| compound | symmetry | method | remark | E_f [eV/atom] |
|---|---|---|---|---|
| Ba2ScTiO6 | Fm-3m | SevenNet-l3i5 (machine-learned potential) | - | -2.97 |
| YRhPtPd | Pmmm | MACE-MPA-0 (machine-learned potential) | - | -0.75 |
| Mg2Cd3Se3Te2 | R3m | DFT-r2SCAN | - | -0.91 |
| NaInS2 | R3m | PET-OMat-S (machine-learned potential) | - | -0.85 |
| BaTaNO2 | P4mm | RPA@r2SCAN | - | -2.56 |
| Ni2AuSn2 | P3m1 | MACE-MPA-0 (machine-learned potential) | - | -0.21 |
| KAg2SbSe3S | Cm | DFT-PBEsol | - | -0.33 |
| CsRbLi2Sn2S4 | Cm | DFT-PBEsol | - | -0.99 |
| FeCo2Al4 | I4/mmm | DFT-r2SCAN | doubtful | -0.34 |
| TiSi2C3 | Pmm2 | DFT-PBEsol | - | -0.10 |
| MgYPtGe2 | I-4m2 | WC | - | -0.79 |
| Mg2CdZn2Te5 | R3m | MS0 | - | -0.64 |